First-principles data

antifluorite Mg₂Si | HSE06 | computed minimum direct band gap: 2.57 eV; vs observed: smallest direct gap 2.1 eV (fluorite, Γ15 to Γ1 transition, from optical spectra)
Ca1 Ce1 K1 O6 Sb1 (#146) | HSE06 | computed minimum direct band gap: 4.08 eV
BaSn(PO4)2 (C2/m) | HSE06 | computed minimum direct band gap: 6.11 eV; vs observed: optical gap 3.65 eV (UV absorption edge, UV-Vis absorption)
Co1 La2 Mn1 O6 (#12) | HSE06 | computed minimum direct band gap: 2.90 eV